Computed values

[SOGGA] cubic Mo2Y2O7 [Fd-3m], Bi_{Mo} defect, 1 in 8: density of states within about 0.4 eV of the Fermi energy = 0.278 states/eV per atom, spin polarization P close to the Fermi level = 68.18 %, total magnetization of the cell = 13 μ_B, maximum site-projected spin moment = 1.964 μ_B
[GGA-PBEsol] monoclinic ZnLiKO2 [C2/m]: volume per atom = 12.6 Å³ per atom